Calculated properties

Crystal	Space group	System	Method	Remark	Highest Γ-point phonon frequency [1/cm]
GeS2	I-42d	+3% biaxial strain in the (001) plane	DFT-LDA	doubtful: it relaxed to a cell whose proportions differ from the given one's by over 8%; without LO-TO splitting	402
Al₄TiSc	F4̄3m, No. 216	fixed ScHfAl₄ cell	PET-OMat-S (machine-learned potential)	without LO-TO splitting	483
MgSc₂CSn	P4/mmm, No. 123	-	DFT (PBEsol)	without LO-TO splitting	601
HgCd₂Se₃	P3m1, No. 156	-	DFT (PBEsol)	without LO-TO splitting	187